First-principles data

amorphous Ga-Zn-O with Ga:Zn = 1:1, Ga atom (with a share of the trapped electrons; neighbours O at 1.83, 1.92 and 1.94 Å; nearest metal Zn at 2.35 Å; 3.32 Å from the defect) at interstitial H (charge -1; as a hydroxyl; nearest metals Zn at 2.5 Å, Ga at 2.6 Å, Ga at 2.6 Å, Zn at 2.7 Å and Zn at 2.9 Å)
functional: LAK on r2SCAN geometries
remark: such values missed their lab check; a learned potential made the glass; metals trap two of the electrons
NQCC C_Q for Ga-71: -33.5 MHz
quadrupolar asymmetry parameter ηQ: 0.15

amorphous Ga-Zn-O with Ga:Zn = 5:1, Ga atom (bonded to 4 O; 3.70 Å from the defect) at interstitial H (charge -1; as a hydroxyl; nearest metals Ga at 2.5 Å, Zn at 2.6 Å, Ga at 2.7 Å, Zn at 2.8 Å and Ga at 3.0 Å)
functional: DFT-r2SCAN
remark: such values missed their lab check; a learned potential made the glass; metals trap two of the electrons
NQCC C_Q for Ga-71: -25.9 MHz
quadrupolar asymmetry parameter ηQ: 0.87

amorphous mixed oxide of indium, gallium and zinc in the atomic proportions 1:3:2, Ga atom (bonded to 4 O and 1 H; to 4 O without the defect; 1.92 Å from the defect) at interstitial H (charge -1; as H on metal; nearest metals Zn at 1.6 Å, Ga at 1.9 Å, Ga at 2.7 Å, Zn at 2.7 Å and Zn at 3.6 Å)
functional: DFT-r2SCAN
remark: such values missed their lab check; a learned potential made the glass; usually not the lowest form at this charge
NQCC C_Q for Ga-71: -27.5 MHz
quadrupolar asymmetry parameter ηQ: 0.14

amorphous In-Ga-O with In:Ga = 1:1, Ga atom (with a share of the trapped electrons; neighbours O at 1.83, 1.85 and 1.94 Å; nearest metal In at 2.57 Å; 1.59 Å from the defect) at an O vacancy (charge 0; the missing O was bonded to 1 In and 2 Ga; nearest metals In at 1.3 Å, Ga at 1.6 Å, In at 3.5 Å, Ga at 3.5 Å and Ga at 3.5 Å)
functional: DFT-r2SCAN
remark: such values missed their lab check; a learned potential made the glass; includes a lasting rearrangement of the glass
NQCC C_Q for Ga-71: 18.8 MHz
quadrupolar asymmetry parameter ηQ: 0.67

amorphous Ga-Zn oxide (Ga:Zn = 2:1), Ga atom (bonded to 4 O; 3.12 Å from the defect) at an O vacancy holding one H (charge +1; as H on metal; the missing O was bonded to 2 Ga and 1 Zn; nearest metals Zn at 1.7 Å, Ga at 1.8 Å, Ga at 3.1 Å, Ga at 3.3 Å and Ga at 3.3 Å)
functional: LAK on r2SCAN geometries
remark: such values missed their lab check; a learned potential made the glass
NQCC C_Q for Ga-71: 14.6 MHz

amorphous mixed oxide of indium, gallium and zinc in the atomic proportions 2:3:1, Ga atom (bonded to 4 O at 1.84 to 1.88 Å), defect-free quenched configuration #8
functional: LAK on r2SCAN geometries
remark: such values missed their lab check; a learned potential made the glass
NQCC C_Q for Ga-71: 11.4 MHz

amorphous In-Ga-O with In:Ga = 1:2, Ga atom (bonded to 4 O; 3.96 Å from the defect) at an O vacancy (charge +2; the missing O was bonded to 3 Ga; nearest metals Ga at 1.9 Å, Ga at 2.1 Å, Ga at 2.4 Å, Ga at 3.1 Å and In at 3.3 Å)
functional: HSE06 on r2SCAN geometries
remark: such values missed their lab check; a learned potential made the glass
NQCC C_Q for Ga-71: -15.9 MHz

amorphous mixed oxide of indium, gallium and zinc in the atomic proportions 3:2:1, Ga atom (neighbours O at 1.79, 1.83 and 1.90 Å; H at 1.68 Å; nearest metal Ga at 2.89 Å; 1.68 Å from the defect) at an O vacancy holding one H (charge +1; as H on metal; the missing O was bonded to 2 In and 2 Ga; nearest metals Ga at 1.8 Å, Ga at 2.1 Å, In at 2.5 Å, In at 2.6 Å and In at 3.6 Å)
functional: DFT-r2SCAN
remark: such values missed their lab check; a learned potential made the glass
NQCC C_Q for Ga-71: -25.4 MHz
quadrupolar asymmetry parameter ηQ: 0.52

amorphous In-Ga oxide (In:Ga = 1:5), Ga atom (bonded to 5 O; 3.82 Å from the defect) at an O vacancy holding two H (charge +2; as one H on metal and a hydroxyl; the missing O was bonded to 3 Ga; nearest metals Ga at 1.8 Å, Ga at 2.1 Å, Ga at 2.1 Å, Ga at 3.1 Å and Ga at 3.6 Å)
functional: DFT-r2SCAN
remark: such values missed their lab check; a learned potential made the glass; the sign means little, as η is near 1
NQCC C_Q for Ga-71: 12.5 MHz
quadrupolar asymmetry parameter ηQ: 0.91

amorphous InGaZnO4 (cooled at 3 K/ps), Ga atom (neighbours O at 1.83, 1.86, 1.88 and 1.91 Å; nearest metal Ga at 2.84 Å; 2.13 Å from the defect) at an O vacancy (charge +2; the missing O was bonded to 1 Ga and 2 Zn; nearest metals Zn at 2.1 Å, Ga at 2.1 Å, Zn at 2.9 Å, In at 2.9 Å and Ga at 3.1 Å)
functional: HSE06 on r2SCAN geometries
remark: such values missed their lab check; a learned potential made the glass; includes a lasting rearrangement of the glass
NQCC C_Q for Ga-71: 31.3 MHz
quadrupolar asymmetry parameter ηQ: 0.43

amorphous mixed oxide of indium, gallium and zinc in the atomic proportions 4:1:1, Ga atom (bonded to 4 O; 3.60 Å from the defect) at an O vacancy holding one H (charge +1; as H on metal; the missing O was bonded to 2 In, 1 Ga and 1 Zn; nearest metals Ga at 1.6 Å, Zn at 2.1 Å, In at 2.4 Å, In at 2.5 Å and Ga at 3.2 Å)
functional: LAK on r2SCAN geometries
remark: such values missed their lab check; a learned potential made the glass; the sign means little, as η is near 1
NQCC C_Q for Ga-71: -8.9 MHz

amorphous In-Ga-Zn oxide (In:Ga:Zn = 1:4:1), Ga atom (bonded to 5 O; 2.87 Å from the defect) at an O vacancy holding two H (charge 0; as two H on metals; the missing O was bonded to 1 In, 1 Ga and 1 Zn; nearest metals Zn at 2.1 Å, Ga at 2.2 Å, In at 2.6 Å, Ga at 2.8 Å and Zn at 3.1 Å)
functional: DFT-r2SCAN
remark: such values missed their lab check; a learned potential made the glass
NQCC C_Q for Ga-71: 23.2 MHz
quadrupolar asymmetry parameter ηQ: 0.43